Simulation summary

| crystal | system | theory | remark | decimal log of the ratio of uptake rates on TiN(100) and on SiO₂ at 150 °C | decimal log of the ratio of uptake rates on TiN(100) and on SiO₂ at 250 °C | decimal log of the ratio of uptake rates on TiN(100) and on SiO₂ at 350 °C |
|---|---|---|---|---|---|---|
| bare TiN(100) versus amorphous SiO2 with 4.1 OH per nm² | initial uptake of HfCl4 after the inhibitor ethanol (100 Pa; a layer with a one-molecule gap in each cell wherever it stays), precursor at 10 Pa | transition-state theory on optB88-vdW//r²SCAN+rVV10 (no better than guessing on published processes) | r2SCAN+rVV10 missed its lab check on sticking probabilities; first steps on ideal surfaces, not a film's selectivity; one patch of a glass that a learned potential made; the slab has a lower form; this approach missed its lab check on selectivity; uptake on TiN(100) is rough | -0.9 | -1.6 | -1.9 |